Simulation summary

At the r²SCAN+rVV10 level, Pd_2 on clean Si(100)-p(2×2) with buckled dimers (most stable horizontal arrangement) (remark: an atom lies within the surface) shows a shortest Pd-Pd internuclear distance in the cluster of 3.06 Å, a nearest-neighbor distance to a surface Si atom of 2.38 Å, a total Bader charge of the cluster of -0.80 e, a cluster-projected net spin moment, Hirshfeld scheme of 0.0 Bohr magnetons and a cluster–substrate binding energy excluding the relaxation of the detached cluster (positive = bound) of 7.83 eV.
According to GGA-PBEsol, a 5-atom Pd cluster on the bare RuO2(110) surface (lowest-energy 3D or upright configuration) (remark: the slab's magnetism may be an artefact) has a shortest Pd-Pd internuclear distance in the cluster of 2.56 Å, a nearest-neighbor distance to a surface O atom of 2.02 Å, a total Bader charge of the cluster of 0.94 e, a cluster-projected net spin moment, Hirshfeld scheme of 0.0 Bohr magnetons and a cluster–substrate binding energy excluding the relaxation of the detached cluster (positive = bound) of 6.89 eV.